DFT results

Calculations on Co/Si-terminated CoSi2(110) with adsorbed CH3CH2NHCH3 with rev-vdW-DF2 yield a shortest N–Co bond length between adsorbate and surface of 2.11 Å, a C–C bond length in the adsorbate of 1.52 Å and a longest C-N bond length in the adsorbate of 1.49 Å.